DFT results

Si(100)-(2×1), with one H on each dimer atom, reaction Si-H* + TaCl5 → Si-TaCl4* + HCl (ligand exchange on a hydrogen-ended surface), 1.18 nm² cell; transition-state theory on rev-vdW-DF2//r2SCAN+rVV10 (remark: not checked against measurements); common logarithm of the rate coefficient in s⁻¹ for reaction from the adsorbed state at T = 300 °C 2.0; common logarithm of the rate coefficient in s⁻¹ for reaction from the adsorbed state at T = 400 °C 3.7
Ru(0001) with 1.0 F/nm² on the terrace, etch step *RuO2 + *F → RuO2F(g) (the Ru is an adatom, and takes F from the terrace), 1.01 nm² cell; transition-state theory on r2SCAN+rVV10 (remark: not checked against measurements; a higher saddle may lie on the way; a structure isn't fully relaxed; the products lie above the transition state); log10 of the rate constant for crossing the barrier (in s⁻¹) at 25 °C 4.2; log10 of the rate constant for crossing the barrier (in s⁻¹) at 250 °C 7.8; log10 of the rate constant for crossing the barrier (in s⁻¹) at 600 °C 9.6
Si(001) 2×1 surface with the first layer replaced by Ge, without co-adsorbates, reaction BH* → B* + H* (decomposition of an adsorbed fragment; the group's H moves to a surface Ge atom that is two bonds from its site) bridging the two atoms of one dimer (Ge and Ge), 2.36 nm² cell; transition-state theory on HSE06-D3(BJ)//r2SCAN+rVV10 (remark: r2SCAN+rVV10 missed its lab check on barriers); log10 of the rate constant in s⁻¹ at 400 °C 1.0; log10 of the rate constant in s⁻¹ at 600 °C 3.9; log10 of the rate constant in s⁻¹ at 800 °C 5.6; log10 of the rate constant in s⁻¹ at 1000 °C 6.9
a-SiO$_{2}$ with 4.1 OH/nm², etch step (*O)3Si(OH) + HF(g) + H2O(g) → (*O)2SiF(OH) + *OH + H2O(g) (HF breaking the Si-O back bond, with H2O as the proton's relay), at a site where one Si atom starts bonded to O at 1.59, O at 1.61, O at 1.64, O at 1.65 Å, 1.45 nm² cell; transition-state theory on RPBE//r2SCAN+rVV10 (remark: r2SCAN+rVV10 missed its lab check on barriers; one patch of a glass that a learned potential made; one site of one small amorphous model; the surface is metastable, as it has a lower form); log10 of the unimolecular rate constant in s⁻¹ at 25 °C, adsorbed state to transition state -12.9; log10 of the unimolecular rate constant in s⁻¹ at 250 °C, adsorbed state to transition state -2.6; log10 of the unimolecular rate constant in s⁻¹ at 600 °C, adsorbed state to transition state 2.8
β-Si3N4(10-10) with 4.5 NH2 and 4.5 NH per nm², reaction N-H* + HfCl4 → N-HfCl3* + HCl (first ligand exchange), 1.32 nm² cell; transition-state theory on RPBE//r2SCAN+rVV10 (remark: r2SCAN+rVV10 missed its lab check on barriers; the products lie above the transition state); log10 of the rate coefficient in s⁻¹ for crossing the barrier out of the adsorbed state at 100 °C 5.7; log10 of the rate coefficient in s⁻¹ for crossing the barrier out of the adsorbed state at 200 °C 7.2; log10 of the rate coefficient in s⁻¹ for crossing the barrier out of the adsorbed state at 300 °C 8.1; log10 of the rate coefficient in s⁻¹ for crossing the barrier out of the adsorbed state at 400 °C 8.7
hydroxylated m-HfO$_{2}$($\bar{1}$11), OH_t = 2.3 nm⁻² and OH_br = 2.3 nm⁻² (t = terminal, br = bridging), reaction O-H* + O-HfI3* → (O)2HfI2* + HI (later ligand exchange; following O-H* + HfI4 → O-HfI3* + HI; the grafted Hf is bonded to two O and one OH of the surface), 1.31 nm² cell; transition-state theory on rev-vdW-DF2//r2SCAN+rVV10 (remark: r2SCAN+rVV10 missed its lab check on barriers; the products lie above the transition state); log10 of the rate constant in s⁻¹ at 100 °C 0.0; log10 of the rate constant in s⁻¹ at 200 °C 2.8; log10 of the rate constant in s⁻¹ at 300 °C 4.7; log10 of the rate constant in s⁻¹ at 400 °C 5.9